DFT results

a-InGaZnO (In:Ga:Zn = 4:1:1), O atom (neighbours Ga at 1.84 Å (which has 5 O), In at 2.06 Å (6 O), In at 2.17 Å (6 O)), defect-free quenched configuration #2, spectral broadening 1 eV, measured ZnO peak used as the energy calibration standard | r²SCAN with a full core hole (remark: not checked against measurements; a learned potential made the glass) | O K-edge σ$_{abs}$ at peak 1 of 3 0.87 Mb | cross section at the 2nd of 3 maxima in the O K-edge NEXAFS 0.85 Mb | photoabsorption cross-section σ at the 3rd of 3 O K-edge peaks 0.34 Mb
substitutional B on the Si site at the Si-terminated CoSi$_2$(111)/Ta-terminated WC-type TaN(0001) coincidence interface, area per solute 0.86 nm², supercell with 7:12 surface cells, rotation angle 10.9°, in-plane strains in TaN of -2.2% and -2.2% | RPBE (remark: the same calculation in r2SCAN missed its lab check; an idealized interface, with no sites tried inside the TaN; the conductor would break within itself first) | Rice-Wang ΔW$_{sep}$ per solute, solute retained on the cleaved CoSi$_2$ surface (< 0 embrittling) 0.94 eV
EtNH2 adsorbed on bare RuAl(110), not dissociated, surface concentration 1.00E14 cm-2 | rev-vdW-DF2 (remark: the same calculation in r2SCAN+rVV10 missed its lab check) | E$_{ads}$ (negative for stable adsorption) -1.35 eV
the gas-phase dissociation Ru(O)H → RuO + H | ωB97M-V//ωB97X-D3(BJ) (remark: not checked against measurements) | bond strength (BDE, 0 K) 2.79 eV